DFT results

With rev-vdW-DF2, we obtain for the loss of one F atom from adsorbed MoF5 to the Mo(110) surface, leaving MoF4* and F*, at a zinc precoverage of 14.3 atoms per nm² (1.12 nm² cell) (remark: the barrier may be too high, as the path starts above the reactants' lowest state) a Mo-F separation at the saddle point for the dissociating bond of 2.62 angstrom, an abs(ν_imag) at the TS, rigid slab of 62 cm^-1, a net charge on the adsorbate at the saddle point (Bader partitioning) of -1.32 e and an E_ZPE(TS) − E_ZPE(IS) of -0.02 eV.